{"formula": "ThSi2-type plutonium disilicide", "xc": "DFT-r2SCAN", "Re(ε) at 633 nm": 1.8, "imaginary permittivity ε″ at 633 nm": 24}
{"formula": "2-MnP4", "sg": "P-1", "xc": "DFT-r2SCAN", "C44 [GPa]": 95.4, "C55 [GPa]": 114, "C66 [GPa]": 173, "C14 [GPa]": -5.3, "C15 [GPa]": -15.3, "C16 [GPa]": 7.0}
{"formula": "C₅H₆N₄", "sg": "No. 2", "xc": "r2SCAN+rVV10", "average Bader charge of C [e]": 0.71, "average Bader charge of H [e]": 0.28, "average Bader charge of N [e]": -1.30}
{"formula": "olivine-type lithium zinc bromide", "xc": "DFT-r2SCAN", "mh* along a [mₑ]": 2.2, "hole effective mass along b [mₑ]": 2.4, "hole mass parallel to the c-axis [mₑ]": 3.9}
{"formula": "Ca₂Pd₂Sb", "sg": "No. 15", "xc": "DFT-r2SCAN", "compression modulus [GPa]": 70}
{"formula": "NiNb2O6", "sg": "P-1", "xc": "r2SCAN+U", "number of 3d electrons per nickel atom in filled states": 8.1, "centre of gravity of the occupied Ni 3d states with respect to the top of the valence band [eV]": -2.39, "number of 4d electrons per niobium atom in filled states": 2.6, "centre of gravity of the occupied Nb 4d states with respect to the top of the valence band [eV]": -3.98, "number of 2p electrons per oxygen atom in filled states": 4.9, "centre of gravity of the occupied O 2p states with respect to the top of the valence band [eV]": -2.94}
{"formula": "Pd2Cu5Ag", "sg": "I4/mmm", "xc": "DFT-r2SCAN", "ρλ along the worst axis [×10⁻¹⁶ Ω m²]": 10.2}
{"formula": "Ba(OH)₂·H₂O", "sg": "No. 26", "xc": "r2SCAN+rVV10 shifted to the HSE06 gap", "refractive index n (λ → ∞)": 1.63, "high-frequency dielectric constant ε∞": 2.66, "index of refraction at 589 nm": 1.64, "optical anisotropy Δn in the long-wavelength limit": 0.035, "double refraction for 589 nm light": 0.037, "Abbe number Vd": 64}
{"formula": "PaAs", "sg": "Fm-3m", "xc": "DFT-r2SCAN", "unscreened Drude plasma energy [eV]": 2.61, "lowest plasmon energy [eV]": 13.05, "solar absorptance αs (opaque) [%]": 53, "daylight transmission at 10 nm thickness [%]": 56, "average interband ε₂ between 800 and 2500 nm": 30}
{"formula": "Mn₃AuN", "sg": "No. 221", "xc": "DFT-r2SCAN", "L*": 73, "CIE a*": 3, "yellowness (b*)": 3, "chroma (C*ab)": 4}
{"formula": "Fe5NiRh2", "sg": "I4/mmm", "xc": "DFT-r2SCAN", "L*": 79, "CIE a*": -1, "yellowness (b*)": -2, "chroma (C*ab)": 2}
{"formula": "RbLaSiS₄", "sg": "No. 62", "xc": "r2SCAN+rVV10 shifted to the HSE06 gap", "optical absorption edge at 1 μm⁻¹ (direct transitions only) [eV]": 3.78, "calculated absorption onset energy minus bandgap [eV]": 0.10, "optical absorption edge at 10 μm⁻¹ (direct transitions only) [eV]": 4.41, "α at 589 nm (direct transitions only) [per μm]": 0.00, "ideal PCE at 0.5 μm absorber thickness (direct transitions only) [%]": 0.3}